Computed values

We ran hybrid DFT (HSE06) on interstitial Mn in C in Fd-3m (charge +1) (remark: from a small supercell, whose images affect the defect strongly) and found that its distance from Mn to C (the nearest C) is 1.74 Å, its stretching force constant between Mn and C (the nearest C) is 20.7 eV/Å², its distance from Mn to C (the 2nd to 4th nearest C) is 1.74 Å, its stretching force constant between Mn and C (the 2nd to 4th nearest C) is 25.5 eV/Å², its distance from Mn to C (the 5th to 7th nearest C) is 1.89 Å and its stretching force constant between Mn and C (the 5th to 7th nearest C) is 16.9 eV/Å². We ran HISS on amorphous InGaZnO4 containing an O_i defect (at a site where it rests at charge 0 as a peroxide ion, with O bonded to Ga at 1.86 Å, and O bonded to Zn at 2.01 Å, In at 2.15 Å, Fermi level at the conduction band minimum, against ½O2) (remark: a learned potential made the glass; not checked against measurements, and a related check on crystals missed; a single hole may be bound too weakly; one site in one model) and found that its formation energy (charge -1) is -0.19 eV.